{"formula": "rocksalt YS", "sg": "Fm3̄m, cubic", "case": "(0 0 1) slab, 13.8 Å thick", "xc": "PBE", "average nearest-neighbor distance [angstrom]": 2.715, "height difference between the highest and lowest nuclei in the film [angstrom]": 11.47, "minimum distance between any two atoms [angstrom]": 2.640}
{"formula": "trigonal Pt₄SeS₇", "sg": "P3m1, trigonal", "case": "nanosheet, 2 layers thick", "xc": "r2SCAN+D3(BJ)", "average nearest-neighbor distance [angstrom]": 2.394, "vertical distance between the top and bottom atoms [angstrom]": 7.868, "average interlayer distance d [angstrom]": 5.200}
{"formula": "monoclinic Pt₃Au", "sg": "C2/c, monoclinic", "case": "(0 0 1) slab, 6.9 Å thick", "xc": "PBEsol", "average nearest-neighbor distance [angstrom]": 2.744, "height difference between the highest and lowest nuclei in the film [angstrom]": 4.923, "minimum distance between any two atoms [angstrom]": 2.710}
{"formula": "rutile VO₂", "case": "(1 0 0) slab, 11.3 Å thick", "xc": "PBEsol", "average nearest-neighbor distance [angstrom]": 1.842, "height difference between the highest and lowest nuclei in the film [angstrom]": 11.03, "minimum distance between any two atoms [angstrom]": 1.743}